DFT results

compound & symmetry & functional & strongest infrared line [cm-1] & strongest infrared line's intensity [km/mol] & total infrared intensity [km/mol] & highest polar longitudinal frequency [cm-1] \\
\hline
La$_2$MoO$_6$ & I$\bar{4}$2m & r2SCAN & 798 & 2868 & 8730 & 967 \\
stannite-type silver zinc tin sulfide & - & r2SCAN & 321 & 616 & 1911 & 354 \\
BiAsSe3 & R3m & r²SCAN+rVV10 and r²SCAN & 31 & 2390 & 4140 & 221 \\
praseodymium oxybromide (PrOBr) & P4/nmm & r2SCAN & 340 & 1268 & 1766 & 543 \\
Sr$_3$YIrO$_6$ & R$\bar{3}$c & r2SCAN & 394 & 1767 & 6415 & 601 \\
ZrNbO$_4$F & P222$_1$ & r2SCAN & 478 & 1775 & 9785 & 930 \\
ZnFeSn$_2$O$_6$ & P1 & r²SCAN+U and HSE06 & 466 & 952 & 6590 & 671 \\
Sr4FeMoO8 & C2/m & r²SCAN+U and HSE06 & 321 & 2503 & 15628 & 795 \\
ferrous pyrophosphate (Fe$_2$P$_2$O$_7$) & P2$_1$/c & r²SCAN+U and HSE06 & 1060 & 1990 & 8817 & 1217 \\
T2-MgAl$_2$C$_2$ & - & r2SCAN & 659 & 4034 & 6911 & 839 \\
Cu$_2$HfTe$_2$S & C2/m & r2SCAN & 270 & 463 & 867 & 307 \\
AgBi2S3Cl & P21/m & r2SCAN & 87 & 1237 & 4023 & 307 \\